Q: What does HSE06 on r2SCAN+rVV10 geometries give for Sc-substituted polar orthorhombic ZrO2 with Sc on 12.5% of cation sites and 3.12% of the O sites vacant to compensate it (stress-free, one quasi-random Zr28Sc4O62 cell, uniform polarization reversal with oxygen crossing the cation planes, through Pbcm) (remark: the polar phase is strongly distorted)?
A: The calculated band gap (at the transition state) is 4.6 eV.

Task: estimate the HSE06 on r2SCAN+rVV10 geometries result for a perovskite SrTiO3 supercell of 8 formula units with 1 Ti replaced by Mg and another 2 by Nb (lowest arrangement found, stress-free, space group P1) (remark: not checked against measurements; its symmetry isn't settled).
Answer: calculated band gap 3.5 eV